DFT results

We ran r2SCAN+rVV10 on PbSnGeTe3 (Cm) and found that its density ρ is 6.88 g/cm3, its formation energy with respect to competing phases is 30 meV/atom and its E_coh per atom is 3.27 eV per atom. When Ni2B (I4/mcm) is measured, the density is 8.05 g/cm³ (tetragonal, theoretical density from lattice). We ran r2SCAN on Ni2B (I4/mcm) and found that its density ρ is 8.32 g/cm3, its formation energy with respect to competing phases is -20 meV/atom, its E_coh per atom is 5.45 eV per atom and its density of states at the Fermi level is 0.57 per eV per atom. When Pt2AuO6 (Pnnm) is calculated with r2SCAN, the density ρ is 11.37 g/cm3, the formation energy with respect to competing phases is 110 meV/atom and the E_coh per atom is 3.85 eV per atom. We ran r2SCAN+D4 on PtBi6Te2 (P-3m1) and found that its density ρ is 9.79 g/cm3, its formation energy with respect to competing phases is 107 meV/atom and its density of states at the Fermi level is 0.415 per eV per atom. We ran r2SCAN+rVV10 on PbPtS (P213) and found that its density ρ is 11.87 g/cm3, its formation energy with respect to competing phases is 31 meV/atom and its E_coh per atom is 4.56 eV per atom. When Ti3Co2Cu2Sb4 (R3m) is calculated with r2SCAN, the density ρ is 7.08 g/cm3, the formation energy with respect to competing phases is 32 meV/atom, the E_coh per atom is 4.21 eV per atom and the density of states at the Fermi level is 0.35 per eV per atom. When Bi4Te (P3m1) is calculated with r2SCAN+rVV10, the density ρ is 9.13 g/cm3, the formation energy with respect to competing phases is 21 meV/atom, the E_coh per atom is 2.59 eV per atom and the density of states at the Fermi level is 0.059 per eV per atom. When RaHfTe3 (Pnma) is calculated with r2SCAN+rVV10, the density ρ is 7.46 g/cm3, the formation energy with respect to competing phases is 38 meV/atom and the E_coh per atom is 4.52 eV per atom.